DFT results

When Tm2S3 (space group P21/m) is calculated with r2SCAN, the ΔE_f is -2.39 eV per atom.